First-principles data

When TiAlI6 (R3) is calculated with DFT (LDA), the maximum spin magnetic moment on a single atom is 0.906 μ_B.
When O4TiZr (Pc, monoclinic) is calculated with DFT-PBE, the V/N is 11.2 Å³ per atom.
We ran DFT-PBEsol on LaO9Ta3 (C2/m, monoclinic) (+1.6% uniaxial strain along [001]) and found that its calculated band-gap energy is 2.29 eV. In experiments on unstrained LaO9Ta3 (perovskite), the band gap is 3.87 eV.
When AsInN2 (P-4m2, tetragonal) is calculated with LAK, the V/N is 15.2 Å³ per atom.